DFT results

Task: estimate the DFT (r2SCAN) result for La2Fe (space group Pnma).
Answer: ρλ along the worst axis 36.7 ×10⁻¹⁶ Ω m²

Task: estimate the DFT (r2SCAN) result for Y4CoSn (space group C2/c).
Answer: largest magnetic moment from the spin density integrated over an atomic sphere 1.15 μ_B

Task: estimate the DFT (r2SCAN) result for Ti2FeCoPt2Al2 (space group P-4m2).
Answer: Re(ε) at 633 nm 11 and ε″(633 nm) 18

Task: estimate the DFT (r2SCAN) result for TlGa(SeO4)2 (space group C2/m).
Answer: hole effective mass mh* at 14° to the [10−1] axis 2.9 m₀, effective mass of holes in the b direction 3.2 m₀ and hole effective mass mh* at 14° to the [101] axis 21 m₀

Q: What does DFT (r2SCAN) give for CsIrO4 (space group I41/a)?
A: The ΔE_hull is 94 meV per atom, the E_coh is 4.12 eV atom⁻¹, the density is 5.01 g cm⁻³ and the energy of formation including the spin-orbit interaction is -0.936 eV atom⁻¹.

Q: What does r²SCAN+U give for LiLa4NiO8 (space group Cmmm)?
A: The mean local plus induced spin moment per Ni atom is 1 μ_B.

Task: estimate the DFT (r2SCAN) result for Pd6SbTe2 (space group I4mm).
Answer: EFG Vzz (Sb) -0.12 ×10²¹ V/m², EFG asymmetry parameter η at the Sb site 0.00, Sb quadrupolar coupling constant CQ (absolute value) 1.59 MHz and highest ν_NQR(Sb) 0.477 MHz

Task: estimate the DFT (r2SCAN) result for TiMnGa2 (space group P4/mmm).
Answer: volume per atom 14.8 Å³ per atom

Q: What does DFT (r2SCAN) give for Pd4CuAl (space group C2/m)?
A: The DOS at EF is 0.32 per eV per atom.

Task: estimate the r²SCAN+U result for Li4Ni3SnO8 (space group C2/m).
Answer: mean Bader atomic volume of lithium 3.0 Å^3, mean Bader atomic volume of nickel 8.0 Å^3, mean Bader atomic volume of tin 9.3 Å^3 and mean Bader atomic volume of oxygen 12.5 Å^3

Task: estimate the r²SCAN+rVV10 result for RbKSrH4 (space group I4mm).
Answer: in-plane (ab) electron effective mass 0.65 m₀ and electron mass parallel to the c-axis 8.5 m₀

Task: estimate the r²SCAN + spin-orbit coupling result for TcAlGe (space group I4mm).
Answer: valence-band spin splitting 0.00 meV, valence-band spin-splitting coefficient α 0.19 eV Å and spin-orbit-induced spin splitting in the conduction band 70 meV

Task: estimate the hybrid DFT (HSE06) result for Y4PdS3 (space group Cmmm).
Answer: computed energy gap 0.00 eV

Q: What does r²SCAN+rVV10 shifted to the HSE06 gap give for C30H26F8N4O2 (space group P-1)?
A: The direct absorption onset at α = 1 μm⁻¹ is 4.19 eV, the computed absorption onset energy minus bandgap is 0.02 eV, the direct absorption onset at α = 10 μm⁻¹ is 4.19 eV, the α at 589 nm (direct transitions only) is 0.00 per μm and the limiting efficiency of a 0.5-micrometre-thick solar cell based on the direct absorption spectrum is 0.0 %.

Q: What does DFT (r2SCAN) give for LaSc(AsO4)2 (space group P-3m1)?
A: The CBM effective mass is 1.30 m₀.

Q: What does hybrid DFT (HSE06) give for CoIr3 (space group Cmmm)?
A: The computed energy gap is 0.00 eV.